Simulation summary

[r2SCAN meta-GGA] InFeF6 [P-1]: calculated band gap = 2.73 eV
[HSEsol+SOC] PtAgCu [P3m1]: calculated band gap = 0.00 eV
[DFT (PBEsol)] ZnTa3B8 [P6/mmm] (remark: doubtful: the cell is unstable against strain in DFT): elastic constant C11 = 589.2 GPa, elastic constant C12 = 99.90 GPa, elastic constant C13 = 125.5 GPa, elastic constant C33 = 360.9 GPa, elastic constant C44 = -45.41 GPa
[r2SCAN meta-GGA] orthorhombic Au2SnSSe2 [Cmc21], using the Ag2SnSSe2 cell parameters: mean distance to the nearest neighbour = 2.497 Å, mean distance from the Au site to its 4 nearest neighbours = 2.675 Å
[SevenNet-l3i5 (machine-learned potential)] MgLa2ZrO6 [R3]: elastic constant C44 = 59.33 GPa, Poisson's ratio (Hill average) = 0.261, longitudinal speed of sound in a polycrystal = 5.623 km/s, transverse speed of sound in a polycrystal = 3.199 km/s, elastic Debye temperature = 442.2 K
[r2SCAN meta-GGA] cubic PdAlSb [F-43m]: formation energy = -0.45 eV/atom
[DFT (PBEsol)] tetragonal Cu2GaAlS4 [I-42m]: formation energy = -0.72 eV/atom
[SevenNet-l3i5+D3(BJ) (machine-learned potential)] Ag6N2O6SeS [R3]: formation energy = -0.20 eV/atom